Computed values

| Formula | Symmetry | Case | Method | Remark | Result |
|---|---|---|---|---|---|
| AlPd6Te | P4/mmm | - | r²SCAN+SOC | - | density of electronic states g(E) within roughly 0.2 eV on either side of the Fermi level 0.514 states/eV per atom |
| Ni₅Mn₂Sb | I4/mmm | - | HSE06 | doubtful: it includes the strain energy of another functional's geometry | E_f -0.18 eV atom⁻¹ |
| antiperovskite Sc₃InN | - | [001] axis strained by +1.5%, remaining dimensions unchanged | PBEsol | - | R(589 nm) 52.64 %; refractive index at 589 nm 4.186; extinction coefficient κ (λ = 589 nm) 2.909; refractive index at 193 nm 1.169; extinction coefficient κ (λ = 193 nm) 1.972 |
| BeHg₂SSe₂ | Cmc2₁ | - | HSE06 | doubtful: it includes the strain energy of another functional's geometry | E_f -0.50 eV atom⁻¹ |
| magnesium orthostannate | Cmc2₁ | - | HSE06 | - | theoretical minimum direct band gap 4.468 eV |
| Ag₂Cu₃Al₅ | Cm | under biaxial strain of -1.6% in the (100) plane | r²SCAN | - | length of lattice vector a 12.48 Å; cell length b 4.076 Å; lattice parameter c 7.104 Å; density 6.045 g/cm³; average nearest-neighbour interatomic distance 2.480 Å; shortest Al–neighbor distance in the first coordination shell 2.397 Å |
| C₈H₁₂N₄ | P1̄ | at a pressure of 0.5 GPa | r²SCAN-L | - | theoretical electronic band gap 3.07 eV |
| Nb₂Rh | Fmmm | - | rev-vdW-DF2 | - | lowest optical-branch frequency at the BZ center (negative for an imaginary mode) 98.44 cm^-1 |